DFT results

Crystal & Symmetry & Case & Theory & Electronic DOS in a window of about ±0.2 eV centered on the Fermi energy [states/eV per atom] & Spin polarization ratio near the Fermi energy [%] & Largest local magnetic moment (spin contribution) [Bohr magnetons] \\
\hline
tetragonal BiSmCuO4 & I4mm & under uniaxial strain of +2.4% in the [100] direction & DFT (PBEsol) & 0.886 & 89.03 & 5.035 \\